r²SCAN+SOC gives MgAgSb (F-43m) (r2SCAN structure) (remark: without dispersion, so weakly bound layers or chains may lie too far apart) a specific Sharvin conductance, (001) plane of 0.120 ×10¹⁵ S/m², a specific Sharvin conductance, (110) plane of 0.128 ×10¹⁵ S/m² and a specific Sharvin conductance, (111) plane of 0.131 ×10¹⁵ S/m². r²SCAN gives Ta on the Si site in 4H-SiC (P6$_{3}$mc) (at the k site of Si, total magnetic moment 1 μ_B for q = 0 and 2 μ_B for q = -1) (remark: one charge would lose its carrier to a band; such energies were too low in their lab check) a vertical absorption energy for exciting an electron from the defect at charge -1 to the conduction band of 0.22 eV and a vertical emission energy for radiative hole capture at charge state -1 of 2.38 eV. r²SCAN+rVV10 gives free-standing 2H-MoTe$_{2}$ monolayer with an C interstitial inside the layer a q at E$_{F}$ = E$_{VBM}$ + E$_{g}$/2 of 0.00 e. PBE0-D3(BJ)//ωB97X-D3(BJ) predicts that the gas-phase dissociative electron attachment e⁻ + Sb(OH)3 → Sb(OH)2 + OH⁻ (remark: not checked against measurements) has an E$_{th}$ (thermochemical, 0 K) of 2.13 eV. harmonic transition-state theory on r²SCAN+rVV10//rev-vdW-DF2 gives the surface reaction Al(N(CH$_{3}$)$_{2}$)2(ads) + TiCl$_{4}$(ads) → Al(N(CH$_{3}$)$_{2}$)2Cl(ads) + TiCl$_{3}$(ads) on Al-terminated γ-TiAl(110) (remark: the same calculation in rev-vdW-DF2 missed its lab check on barriers; the energy of spin polarization is rev-vdW-DF2's; the program warned about an electronic state; close to its periodic image, so may depend on the cell's size; the slab's lower magnetic state isn't used) a log10 of the reverse reaction rate per site in s⁻¹ at unit coverages and 300 °C of 9.8. GGA-PBEsol gives the Σ59 (7-13)[11-2] symmetric tilt grain boundary in rock-salt HfN (remark: not checked against measurements) a GB energy of 2.284 J/m2. HSE06-D3//r²SCAN+rVV10 predicts that InMe3 adsorbed on Si(100)-(2×1), with one H on each dimer atom (associative (non-dissociative) adsorption at 0.85 nm⁻²) (remark: not checked against measurements; at best metastable, as a reacted form is lower in r2SCAN+rVV10) has an adsorption energy, defined as E(adsorbate/surface) − E(surface) − E(free adsorbate) of -0.63 eV. r²SCAN+rVV10 on rev-vdW-DF2 geometries gives an ordered monolayer of the thiol C6H6S (R-SH → RS* + ½ H2, R = phenyl) on Cu(100) (clean surface) (packing density 4.51 molecules/nm², 2 per supercell) (remark: this kind of calculation missed its lab check; without the metal adatoms that real thiolates bind; such changes were mostly too negative) a change in work function after coating (Δφ) of -1.57 eV. rev-vdW-DF2 gives SiCl$_{2}$F adsorbed on the Si-terminated HfSi(210) surface (b < c < a) an adsorbate net charge from Bader charge analysis of -0.82 e, a ΔWF on adsorption, 1.07 nm² per adsorbate of 0.54 eV and a highest harmonic vibrational frequency of the adsorbate of 816 cm^-1. LAK on r²SCAN geometries gives an O vacancy (charge +1; the missing O was bonded to 3 Ga; nearest metals Ga at 1.6 Å, Ga at 2.3 Å, Ga at 2.5 Å, Ga at 2.9 Å and Ga at 3.3 Å) in amorphous Ga-Zn-O with Ga:Zn = 5:1 (remark: not checked against measurements; a learned potential made the glass; it may ionize in a larger cell; this form is never the stable one in HSE06) an rms EPR linewidth ΔB$_{rms}$ (whole pattern, In, Ga and H hyperfine structure) of 123.3 mT, an rms width of the whole ESR spectrum from In, Ga and H hyperfine coupling with the dominant nucleus omitted of 8.0 mT and an unpaired-spin participation ratio relative to the cell size (about 170 atoms) of 0.027. B3LYP-D4/C-PCM predicts that the B-O bond-breaking step in the etching of borosilicate glass by aqueous HF + H$_{3}$O⁺ (cluster model B(OH)F-OSi(OH)$_{3}$) (extra explicit H2O: 3, etchant: 1 mol/L, preassociated, mechanism: associative) (remark: this method missed its lab check; rough, as its top isn't a saddle) has a ΔG at 25 °C from the lower to the upper of the two points defining the ωB97M-V barrier of 45.6 kJ/mol. r²SCAN gives Ru migration by the vacancy mechanism in Ti2CN (I41/amd) (an ordered alloy, on Ti's site, paired with a vacancy of Ti) a ruthenium Bader net charge in the minimum-energy state of 0.85 e, a local magnetic moment on Ru in the most stable configuration of 0.0 μB, a relaxation volume in the lowest-energy state of -1.9 Å^3, a shortest Ru-C distance in the lowest-energy state of 2.07 Å and a shortest Ru-N distance in the lowest-energy state of 2.13 Å.